Computed values

DFT-r2SCAN run on chromium disulfide (CrS₂) (P-3m1) finished: average DOS within approximately ±0.4 eV of the Fermi level = 0.540 states/eV per atom, near-E_F spin polarization = 70.90 %, highest spin magnetic moment among all atomic sites = 2.544 Bohr magnetons
DFT-PBEsol run on zirconium platinum bismuth antimonide (Zr₆PtBiSb) (P-6) finished: average DOS within approximately ±0.4 eV of the Fermi level = 0.742 states/eV per atom, Voigt–Reuss–Hill shear modulus = 62.81 GPa, polycrystalline Young's modulus (Hill) = 161.3 GPa, highest phonon frequency at q = 0 for the cell used in the calculation = 220.2 cm⁻¹, enthalpy of mixing ΔH_mix from the P-62m end members Zr₆PtSb₂ and Zr₆PtBi₂ = -0.946 meV atom⁻¹, isotropic Poisson ratio (VRH) = 0.284